We ran PBE0-D3(BJ) on gaseous Zn(guan)2 (guan: N,N'-diisopropyl-2-dimethylamidoguanidinato) and found that its r_min(Zn–N), centre to ligand is 2.019 angstrom, its largest Zn-N separation between central Zn and a ligand N is 2.023 angstrom, its intrinsic atomic orbital charge on the central Zn is 1.42 e and its Q_Bader of the central Zn is 1.18 e.